Computed values

According to HSE06 hybrid DFT, MgSiO3 (R3c, no. 161) has a calculated minimum direct band gap of 7.663 eV. As measured, MgSiO3 (enstatite, Pbca) has a band gap of 8.8 eV (300 K, normal-incidence specular reflectance).
At the DFT-LDA level, PdLiIn2 (Fm-3m, no. 225) shows a DOS within ~0.2 eV of E_F of 0.249 states/eV per atom and a Fermi-surface average of v_F of 10.72 10⁵ m/s.
At the DFT (PBEsol) level, scheelite-type BaMoO4 (under biaxial strain of -1.5% in the (001) plane) shows a ΔE vs. the undeformed cell of 2.533 meV per atom and an average in-plane stress (tensile positive) of -1.683 GPa.
At the HSE06 hybrid DFT level, Zn2SSe (R3m, no. 160) (under biaxial strain of +2% in the (0001) plane) shows a calculated minimum direct band gap of 2.579 eV.
According to HSE06 hybrid DFT, Ba2CaV2O8 (R-3m, no. 166) has a theoretical density of 4.612 g/cm³, a mean nearest-neighbor separation of 1.876 Å, a cell length a of 5.732 Å, a c-axis lattice parameter of 20.67 Å and an average distance from the Ca site to its 6 nearest neighbors of 2.570 Å.
At the r²SCAN+D3(BJ) level, YSI (R-3m) shows an average volume per atom of 31.2 Å³/atom.
According to r2SCAN meta-GGA, Au2MgSiS4 (Pmn2_1, no. 31) (remark: without LO-TO splitting) has a top zone-centre optical mode of 523 cm-1.
At the r2SCAN meta-GGA level, Fe7Al2 (P-3m1) (+2.4% biaxial strain in the (0001) plane) shows a total magnetic moment per atom of 1.96 μB per atom.
At the DFT (PBEsol) level, Mg2InNbO6 (R3, no. 146) shows an E_f of -2.49 eV atom⁻¹.
According to r2SCAN meta-GGA, PtAu (P4/nmm, no. 129) has an average volume per atom of 16.4 Å³/atom.
According to HSE06 hybrid DFT, La3AlO (Pm-3m, no. 221) (keeping the La3SnO lattice) (remark: doubtful) has a DOS within ~0.2 eV of E_F of 0.397 states/eV per atom.
At the DFT (PBEsol) level, Pb2Ag2SeTeF2 (P4mm, no. 99) shows a min. optical phonon freq. at Γ (imag. as negative) of 35.62 cm-1.